Computed values

Crystal, Space group, Case, Theory, Remark, Result
Fe5Ir4, "I4/mmm, no. 139", -, r2SCAN+rVV10, not the ground state, density of states within about 0.4 eV of the Fermi level 0.911 states/eV per atom; spin polarisation near the Fermi level -5.92 %; largest spin moment on one atom 3.055 μB
Sr2RuGaN, "P4/mmm, no. 123", "point defect V_N (q = 0), 30-atom simulation cell", r²SCAN, -, density of states within about 0.4 eV of the Fermi level 0.570 states/eV per atom
TiCoPtAl, I-4m2, -, MGGAC, -, density of states within about 0.4 eV of the Fermi level 0.436 states/eV per atom
Sr2Ru3O8, "C2/m, no. 12", "point defect V_Ru (q = 0) (site 2 of 2), 26-atom simulation cell", GGA-PBEsol, doubtful, density of states within about 0.4 eV of the Fermi level 0.522 states/eV per atom; spin polarisation near the Fermi level 3.27 %; net spin moment of the cell 1.711 μB; largest spin moment on one atom 0.796 μB
TaSn2S3Te3, "Cm, no. 8", -, rev-vdW-DF2, -, density of states within about 0.4 eV of the Fermi level 0.472 states/eV per atom
Nb2Si3C5, "P3m1, no. 156", "point defect V_C (q = 0) (site 1 of 5), 40-atom simulation cell", r²SCAN, -, density of states within about 0.4 eV of the Fermi level 0.305 states/eV per atom
LaAlGe, "P6_3/mmc, no. 194", "point defect Hf_La (site 1 of 2), 1 out of 12", r2SCAN+SOC, -, density of states within about 0.4 eV of the Fermi level 0.384 states/eV per atom
2H-TaSe2, P63/mmc, "As substituting for Ta, 1 in 8", r2SCAN+D3(BJ), -, density of states within about 0.4 eV of the Fermi level 0.479 states/eV per atom
Cu2ZnGeS2Te2, "Fmm2, no. 42", "point defect Al_Ge, 1 out of 4", SG4, -, density of states within about 0.4 eV of the Fermi level 0.180 states/eV per atom
Ge7Si4C3, R3m, "neutral Si vacancy (site 2 of 4), 42-atom cell", GGA-PBEsol, -, density of states within about 0.4 eV of the Fermi level 0.155 states/eV per atom
InFeF3, "Pm-3m, no. 221", "point defect Rh_Fe, 1 out of 7", GGA-PBEsol, doubtful, density of states within about 0.4 eV of the Fermi level 0.545 states/eV per atom; spin polarisation near the Fermi level -98.34 %; net spin moment of the cell 23 μB; largest spin moment on one atom 3.575 μB
MgNi3, "P-4m2, no. 115", "point defect Pd_Ni (12-fold site), 11.1% Pd-doped", SCAN, -, density of states within about 0.4 eV of the Fermi level 1.051 states/eV per atom